Simulation summary

crystal  space group  case  experiment  functional  remark  result
GaInAsSb  R3m  neutral vacant indium site, supercell size: 28 atoms  -  hybrid DFT (HSE06)  -  total spin moment per cell 3 Bohr magnetons; maximum local spin moment 0.293 Bohr magnetons
α-quartz germania  -  -  band gap 6.6 eV (hexagonal, quartz type)  DFT-PBE  -  calculated band gap 3.22 eV
CdZnSSe  P3m1  (11-20) surface plane, 6.1 Å slab  -  DFT-PBE  -  ionization potential 5.93 eV
SnSi4Ge5  I-4  neutral hydrogen interstitial, relative to the pure elements, supercell of 40 atoms  -  DFT-PBEsol  -  defect formation enthalpy ΔHf 1.23 eV
vanadium(III) oxychloride (VOCl)  Pmmn  freestanding sheet, 1 monolayer  -  DFT-PBEsol  -  net spin moment 0.67 μB per atom
FeNiB2  Amm2  (010) surface, 7.1 Å film  -  DFT-PBEsol  -  workfunction 4.82 eV
TiNbAlC  P6_3mc  -  -  DFT (r2SCAN)  doubtful: it includes the strain energy of another functional's geometry  formation energy per atom -0.75 eV/atom
Al3B5N8  Cm  neutral vacant aluminum site (site 1 of 3), supercell size: 32 atoms  -  DFT (r2SCAN)  -  average outward breathing displacement of the defect's nearest neighbours 0.041 angstrom; largest atomic shift in the host crystal 0.167 angstrom
AlB2-type ZrB2  P6/mmm  (11-20) surface, 7.9 Å film  ZrB2 (P6/mmm): work function 3.74 eV (298 K)  DFT (LDA)  -  workfunction 4.18 eV
AgAl  P2/m  (100) surface plane, 13.5 Å slab  -  PBE+D3  -  calculated band gap 0.00 eV
Hf3TiC4  R-3m  neutral boron interstitial, relative to the pure elements, supercell of 32 atoms  -  DFT-PBEsol  doubtful: it includes the strain energy of another functional's geometry  defect formation enthalpy ΔHf 2.48 eV
InGaTe5  I-4  -  -  DFT-PBEsol  -  density 6.159 g/cm^3; average nearest-neighbour interatomic distance 2.737 angstrom; cell length a 7.924 angstrom; c 7.063 angstrom; average distance between Ga and its 4 nearest neighbours 2.666 angstrom; average distance between In and its 4 nearest neighbours 2.814 angstrom
NaLiTa2O6  R3  neutral Ta-on-Li antisite, 40-atom cell, from the pure elements  -  MACE-MPA-0 (machine-learned potential)  -  defect formation enthalpy ΔHf 3.71 eV
beta-Si3N4  P63/m  Ga substituting for Si, 1 in 12  -  PBE0  doubtful  total spin moment per cell 0.500 Bohr magnetons; maximum local spin moment 0.239 Bohr magnetons
AlGaP2  P-4m2  neutral antisite phosphorus on the gallium sublattice, relative to the pure elements, supercell of 32 atoms  -  DFT-PBE  -  defect formation enthalpy ΔHf 2.60 eV
WMoSi4  Cmmm  (100) surface plane, 11.2 Å slab  -  DFT-PBEsol  doubtful: it includes the strain energy of another functional's geometry  E_surf 2.56 J m-2
SRO (SrRuO3)  I4/mcm  -  SrRuO3 (perovskite): saturation moment per atom 0.32 μB (approximate, ground state)  rVV10  -  net spin moment 0.37 μB per atom
Pb2SnSe3  I4/mmm  (100) surface plane, 8.6 Å slab  -  DFT-PBEsol  -  ionization potential 4.55 eV
rhombohedral ZIS  -  tin incorporated on the indium sublattice (6-fold site), 25% Sn-doped  -  DFT (LDA)  doubtful  total spin moment per cell 0.225 Bohr magnetons; maximum local spin moment 0.080 Bohr magnetons
Mg2Zn3S5  R3m  -  -  DFT-PBEsol  -  calculated band gap 2.28 eV
2H-lead(II) iodide  -  neutral copper interstitial, 27-atom supercell at -3% (0001) epitaxial strain  undoped PbI2 (P-3m1): band gap 2.55 eV  DFT (LDA)  -  calculated largest gap near EF 0.956 eV; calculated gap between the highest occupied and lowest unoccupied levels 0.000 eV
TiPdSi2  Pmc21  -  -  revPBE  -  density of states within about 0.2 eV of the Fermi energy 0.420 states/eV per atom
Li5AlO4  Pmmn  (010) surface, 9.6 Å film  -  DFT (r2SCAN)  -  ionization potential 5.05 eV
LaBiOSe2  P4/nmm  (100) surface, 8.2 Å film  -  DFT-PBEsol  -  ionization potential 4.96 eV